{"formula": "amorphous carbon-doped silicon oxide (SiCOH) with a methyl/Si molar ratio of two thirds (represented by Si27C18O45H54)", "case": "one NO molecule, diffusion bottleneck in a single cell, its center 1.87 Å from the closest atom of the guest-free glass, closest contact d(O–H) = 2.32 Å", "xc": "PBE0-D3(BJ) on r2SCAN+rVV10 geometries", "remark": "not checked against measurements; the glass is a bond-switching model; the search can miss sites where the gas takes an electron or reacts", "barrier to permeation (highest point of the easiest path through the glass, relative to the free gas) [eV]": 0.41, "barrier to diffusion (highest point of the easiest path through the glass, relative to the lowest site) [eV]": 0.59}
{"formula": "HfSiO4 with an amorphous structure", "case": "one N2 molecule, at one cell's limiting aperture, a ring window of 4 Hf, 2 Si and 6 O atoms, centered 1.96 Å from the closest atom of the undeformed glass, nearest contact N–O 2.51 Å", "xc": "r2SCAN+rVV10", "remark": "not checked against measurements; a learned potential made the glass", "barrier to permeation (highest point of the easiest path through the glass, relative to the free gas) [eV]": 1.22, "barrier to diffusion (highest point of the easiest path through the glass, relative to the lowest site) [eV]": 1.70, "zero-point correction to the barrier to permeation [eV]": 0.06}
{"formula": "amorphous SiOCN with 11% H (modelled as Si40O40N18C10H14)", "case": "one Kr atom, at one cell's bottleneck, in a ring of 7 Si, 2 N and 5 O atoms, centred 1.83 Å from the nearest atom of the undisturbed glass, closest contact Kr to O 2.57 Å", "xc": "PBE0-D3(BJ) on r2SCAN+rVV10 geometries", "remark": "not checked against measurements; the glass is a bond-switching model", "barrier to permeation (highest point of the easiest path through the glass, relative to the free gas) [eV]": 3.40, "barrier to diffusion (highest point of the easiest path through the glass, relative to the lowest site) [eV]": 3.77}
{"formula": "SiO2 with an amorphous structure", "case": "one Ne atom, in the ring of 7 Si and 7 O forming one cell's limiting constriction, whose centre lies 2.26 Å from the nearest atom of the undistorted network, shortest contact 2.43 Å for Ne···O", "xc": "r2SCAN on r2SCAN+rVV10 geometries", "remark": "not checked against measurements; a learned potential made the glass", "barrier to permeation (highest point of the easiest path through the glass, relative to the free gas) [eV]": 0.37, "barrier to diffusion (highest point of the easiest path through the glass, relative to the lowest site) [eV]": 0.44}
{"formula": "AlN with an amorphous structure", "case": "one Ne atom, bottleneck of one cell, ring atoms: 4 Al and 4 N, center to nearest atom of unperturbed glass: 1.66 Å, shortest contact: 2.02 Å for Ne–Al", "xc": "PBE0-D3(BJ) on r2SCAN+rVV10 geometries", "remark": "not checked against measurements; a learned potential made the glass; bonds of the glass change", "barrier to permeation (highest point of the easiest path through the glass, relative to the free gas) [eV]": 4.19, "barrier to diffusion (highest point of the easiest path through the glass, relative to the lowest site) [eV]": 3.47}
{"formula": "hydrogen-free a-SiOC containing 9 at.% carbon (Si42C10O64 cell)", "case": "one NO molecule", "xc": "r2SCAN on r2SCAN+rVV10 geometries", "remark": "not checked against measurements; the glass is a bond-switching model; the search can miss sites where the gas takes an electron or reacts; in some cells what the saddle joins is unconfirmed, or the top is approximate, as no saddle converged, or the barrier is only a lower bound for its path", "barrier to permeation (highest point of the easiest path through the glass, relative to the free gas, median over 5 cells) [eV]": 0.51, "barrier to diffusion (highest point of the easiest path through the glass, relative to the lowest site, median over 5 cells) [eV]": 0.65}
{"formula": "amorphous Si28B6P4O75 (BPSG, 3 B : 2 P : 14 Si)", "case": "one HCl molecule, at the bottleneck of one simulation cell, in a ring of 8 Si, 2 B, 1 P and 11 O atoms, centered 1.31 Å from the nearest atom of the unperturbed glass, shortest contact H–O 2.19 Å", "xc": "PBE0-D3(BJ) on r2SCAN+rVV10 geometries", "remark": "not checked against measurements; the glass is a bond-switching model; for the intact gas, which may also react with the glass", "barrier to permeation (highest point of the easiest path through the glass, relative to the free gas) [eV]": 1.30, "barrier to diffusion (highest point of the easiest path through the glass, relative to the lowest site) [eV]": 1.70}
{"formula": "amorphous InGaZnO4", "case": "one H2 molecule, at one cell's bottleneck, in a ring of 2 Ga, 1 In, 2 Zn and 5 O atoms, centred 1.55 Å from the nearest atom of the undisturbed glass, closest contact H to O 1.86 Å", "xc": "PBE0-D3(BJ) on r2SCAN+rVV10 geometries", "remark": "not checked against measurements; a learned potential made the glass; bonds of the glass change; for the intact gas, which may also react with the glass", "barrier to permeation (highest point of the easiest path through the glass, relative to the free gas) [eV]": 1.76}
{"formula": "amorphous SiO2 with one OH group to six Si (modelled as Si36O75H6)", "case": "one Xe atom, at one cell's bottleneck, in a ring of 12 Si and 12 O atoms, centred 2.36 Å from the nearest atom of the undisturbed glass, closest contact Xe to O 2.89 Å", "xc": "rev-vdW-DF2 on r2SCAN+rVV10 geometries", "remark": "not checked against measurements; the glass is a bond-switching model", "barrier to permeation (highest point of the easiest path through the glass, relative to the free gas) [eV]": 1.29, "barrier to diffusion (highest point of the easiest path through the glass, relative to the lowest site) [eV]": 1.67}
{"formula": "Si32P4O74 model of phosphosilicate glass with one phosphorus atom per eight silicon atoms", "case": "one H2 molecule, at one cell's limiting aperture, a ring window of 7 Si, 1 P and 8 O atoms, centered 2.16 Å from the closest atom of the undeformed glass, nearest contact H–O 2.18 Å", "xc": "rev-vdW-DF2 on r2SCAN+rVV10 geometries", "remark": "not checked against measurements; the glass is a bond-switching model", "barrier to permeation (highest point of the easiest path through the glass, relative to the free gas) [eV]": 0.40, "barrier to diffusion (highest point of the easiest path through the glass, relative to the lowest site) [eV]": 0.54}
{"formula": "organosilica glass (SiCOH) with Si:CH3 = 3:1 (model composition Si30C10O55H30)", "case": "one CO2 molecule", "xc": "r2SCAN on r2SCAN+rVV10 geometries", "remark": "not checked against measurements; the glass is a bond-switching model; in some cells one of the path's saddles is unconfirmed, so the barrier may be too low", "barrier to permeation (highest point of the easiest path through the glass, relative to the free gas, median over 5 cells) [eV]": 0.54, "barrier to diffusion (highest point of the easiest path through the glass, relative to the lowest site, median over 5 cells) [eV]": 0.70}
{"formula": "HfO2 with an amorphous structure", "case": "one Ar atom, in the ring of 5 Hf and 5 O forming one cell's limiting constriction, whose centre lies 1.43 Å from the nearest atom of the undistorted network, shortest contact 2.46 Å for Ar···O", "xc": "rev-vdW-DF2 on r2SCAN+rVV10 geometries", "remark": "not checked against measurements; a learned potential made the glass; bonds of the glass change", "barrier to permeation (highest point of the easiest path through the glass, relative to the free gas) [eV]": 5.09, "barrier to diffusion (highest point of the easiest path through the glass, relative to the lowest site) [eV]": 4.16}
{"formula": "Si3N4 with an amorphous structure", "case": "one Ne atom, in the ring of 5 Si and 5 N forming one cell's limiting constriction, whose centre lies 2.01 Å from the nearest atom of the undistorted network, shortest contact 2.23 Å for Ne···N", "xc": "r2SCAN on r2SCAN+rVV10 geometries", "remark": "not checked against measurements; a learned potential made the glass", "barrier to permeation (highest point of the easiest path through the glass, relative to the free gas) [eV]": 3.00, "barrier to diffusion (highest point of the easiest path through the glass, relative to the lowest site) [eV]": 2.80}
{"formula": "amorphous Al2SiO5", "case": "one triplet O2 molecule, at one cell's bottleneck, in a ring of 3 Al, 3 Si and 6 O atoms, centred 1.58 Å from the nearest atom of the undisturbed glass, closest contact O to O 2.38 Å", "xc": "rev-vdW-DF2 on r2SCAN+rVV10 geometries", "remark": "not checked against measurements; a learned potential made the glass; bonds of the glass change; the search can miss sites where the gas takes an electron or reacts", "barrier to permeation (highest point of the easiest path through the glass, relative to the free gas) [eV]": 2.03, "barrier to diffusion (highest point of the easiest path through the glass, relative to the lowest site) [eV]": 2.25}
{"formula": "amorphous Si2N2O", "case": "one Kr atom, at one cell's bottleneck, in a ring of 6 Si, 5 N and 1 O atoms, centred 1.72 Å from the nearest atom of the undisturbed glass, closest contact Kr to Si 2.35 Å", "xc": "r2SCAN+rVV10", "remark": "not checked against measurements; a learned potential made the glass; bonds of the glass change", "barrier to permeation (highest point of the easiest path through the glass, relative to the free gas) [eV]": 6.46, "barrier to diffusion (highest point of the easiest path through the glass, relative to the lowest site) [eV]": 6.08, "zero-point correction to the barrier to permeation [eV]": 0.03}
{"formula": "Al2O3 with an amorphous structure", "case": "one Ar atom, in the ring of 5 Al and 5 O forming one cell's limiting constriction, whose centre lies 1.87 Å from the nearest atom of the undistorted network, shortest contact 2.41 Å for Ar···O", "xc": "r2SCAN on r2SCAN+rVV10 geometries", "remark": "not checked against measurements; a learned potential made the glass; bonds of the glass change", "barrier to permeation (highest point of the easiest path through the glass, relative to the free gas) [eV]": 5.41, "barrier to diffusion (highest point of the easiest path through the glass, relative to the lowest site) [eV]": 4.36}